Task: estimate the r2SCAN+rVV10 result for the etch step (*O)SiF3 + HF(g) + H2O(g) → *OH + H2O(g) + SiF4(g) (HF breaking the last Si-O back bond, with H2O as the proton's relay; once the site has reacted with 2 HF) on α-cristobalite SiO2(101) with 4.9 × 10¹⁴ NH2 cm⁻² (simulation cell of 1.63 nm²) (remark: the surface is metastable, as it has a lower form).
Answer: highest occupied level of the slab relative to the vacuum level before reaction -6.18 eV, lowest unoccupied orbital energy of the initial slab on the absolute vacuum scale -0.70 eV, E_HOMO of the reacted slab (E_vac = 0, any gas product removed) -5.72 eV and bottom of the slab's unoccupied states relative to vacuum at the end of the step, with any evolved gas removed -0.58 eV